Simulation summary

N4Zr5 in Cmmm; r²SCAN; shear modulus: 106 GPa; Young's modulus E: 274 GPa
CaGeIn2N4 in I-42m; r²SCAN; shear modulus: 47 GPa; Young's modulus E: 126 GPa
half-Heusler AuLuSn; r²SCAN; shear modulus: 50 GPa; Young's modulus E: 127 GPa
tin ditelluride (SnTe2) in P-3m1; r2SCAN+rVV10; shear modulus: 10 GPa; Young's modulus E: 25 GPa